r²SCAN run on Ba5PdTl2 (Fmmm) finished: largest atomic moment = 0.15 μB, magnetisation = 0.03 T, size of the spin polarisation at Fermi level = 60 %, lead of parallel spins over the best other order = 29 meV per magnetic atom
r²SCAN+U run on LiCrSnO4 (Imma) finished: largest atomic moment = 2.47 μB, magnetisation = 0.00 T, lead of parallel spins over the best other order = -7 meV per magnetic atom
r²SCAN run on Cs2MnSe2 (Ibam) finished: largest atomic moment = 4.23 μB, magnetisation = 0.00 T, lead of parallel spins over the best other order = -115 meV per magnetic atom
GGA-PBE run on ScUS3 (Cmcm) finished: largest atomic moment = 2.24 μB, magnetisation = 0.00 T, size of the spin polarisation at Fermi level = 0.0 %, lead of parallel spins over the best other order = -29 meV per magnetic atom
r²SCAN+U run on CrVO4 (I41md) finished: largest atomic moment = 2.30 μB, magnetisation = 0.60 T, lead of parallel spins over the best other order = 19 meV per magnetic atom [measured: CrVO4 (CrVO4 type, Cmcm): ordered moment = 2.1 μB (for Cr, neutron diffraction)]
r²SCAN+U run on KU2O6 (P42/mmc) (remark: the magnetic order is undecided) finished: largest atomic moment = 0.91 μB, magnetisation = 0.08 T, lead of parallel spins over the best other order = 0.0 meV per magnetic atom
r²SCAN+U run on Rb2LiFeF6 (Fm-3m) finished: largest atomic moment = 4.10 μB, magnetisation = 0.00 T, lead of parallel spins over the best other order = -1.1 meV per magnetic atom
r²SCAN run on EuPaO4 (I41/amd) (remark: the magnetic order is undecided) finished: largest atomic moment = 5.98 μB, magnetisation = 0.88 T, lead of parallel spins over the best other order = 0.0 meV per magnetic atom
r²SCAN+rVV10 run on MnC3Se (P-3m1) finished: largest atomic moment = 4.20 μB, magnetisation = 0.00 T, size of the spin polarisation at Fermi level = 0.0 %, lead of parallel spins over the best other order = -246 meV per magnetic atom
r²SCAN+U+rVV10 run on MnHfF6 (Fm-3m) finished: largest atomic moment = 4.27 μB, magnetisation = 0.00 T, lead of parallel spins over the best other order = -1 meV per magnetic atom
r²SCAN+U+rVV10 run on CrMoBr6 (P42/m) finished: largest atomic moment = 2.85 μB, magnetisation = 0.00 T, lead of parallel spins over the best other order = -53 meV per magnetic atom
r²SCAN run on Th3Fe4Ge4 (I4/mmm) finished: largest atomic moment = 2.90 μB, magnetisation = 0.00 T, size of the spin polarisation at Fermi level = 0.0 %, lead of parallel spins over the best other order = -12 meV per magnetic atom